| formula | symmetry | functional | calculated bandgap energy [eV] |
|---|---|---|---|
| C₇H₁₇NO₇S | P1̄ | hybrid DFT (HSE06) | 7.2 |
| Fe₂Na₃SbO₆ | C2/m | hybrid DFT (HSE06) | 2.2 |
| SrTeS₃ | Pna2₁ | hybrid DFT (HSE06) | 2.0 |
| C12H30IN6NaO6 | R-3 | hybrid DFT (HSE06) | 5.0 |
| RbTe₂O₆ | Fd3̄m | hybrid DFT (HSE06) | 0.0 |
| OsKOCl₄ | C2/m | r2SCAN+rVV10 | 0.5 |
| NaKCs₂H₄ | P2/m | hybrid DFT (HSE06) | 3.2 |
| C₄H₆O₃ | P2₁/c | r2SCAN+rVV10 | 6.5 |
| CuInHfTe2Se | Cmcm | hybrid DFT (HSE06) | 0.5 |
| NaLiHfF6 | P-31c | hybrid DFT (HSE06) | 9.9 |
| SnAlTi₆ | P6̄m2 | DFT (r2SCAN) | 0.0 |
| BiSr₂Ba₂SbO | I4mm | hybrid DFT (HSE06) | 1.0 |